Task: estimate the PBEsol result for monoclinic ZrTi₃Co₂Si₂ (Pm) (using the ZrTi₃Co₂Ge₂ cell parameters).
Answer: DOS within ~0.2 eV of EF 1.004 states/eV per atom

Q: What does WC give for MnP-type PdSn (-0.8% [010] uniaxial strain)?
A: The DOS within ~0.2 eV of EF is 0.248 states/eV per atom.

Task: estimate the LAK result for orthorhombic Sc₄BiSe₃ (Pmmm).
Answer: DOS within ~0.2 eV of EF 0.557 states/eV per atom

Q: What does PBEsol give for tetragonal NpCuPO (P4/nmm) (+1.6% [001] uniaxial strain)?
A: The DOS within ~0.2 eV of EF is 1.341 states/eV per atom, the spin polarisation of the electronic states near the Fermi level is 95.36 %, the largest single-site spin moment (m_max) is 3.193 Bohr magnetons, the energy relative to the unstrained structure is 1.460 meV atom⁻¹ and the stress along the uniaxial loading direction (positive for tension) is 2.326 GPa.

Q: What does r²SCAN-L give for Ir3NiCu2 (P4mm) (on the lattice of Co3NiCu2)?
A: The DOS within ~0.2 eV of EF is 0.754 states/eV per atom.

Task: estimate the r2SCAN result for trigonal CoMn (P3m1).
Answer: DOS within ~0.2 eV of EF 1.039 states/eV per atom, ⟨vF⟩ 2.442 10⁵ m/s, spin polarisation of the electronic states near the Fermi level 13.80 % and largest single-site spin moment (m_max) 2.774 Bohr magnetons

Task: estimate the r2SCAN result for TaRhCu4 (F-43m).
Answer: DOS within ~0.2 eV of EF 0.287 states/eV per atom, G_Hill 88.37 GPa, Young's modulus E in the Hill approximation 233.4 GPa, elastic tensor component C11 354.6 GPa, elastic tensor component C12 147.6 GPa and elastic tensor component C44 79.50 GPa

Q: What does r2SCAN give for cubic WIrNi₄ (F4̄3m) (ε_biax = -1.5% in the (001) plane)?
A: The DOS within ~0.2 eV of EF is 1.003 states/eV per atom, the energy relative to the unstrained structure is 8.776 meV atom⁻¹ and the mean in-plane normal stress in the tension-positive convention is -8.055 GPa.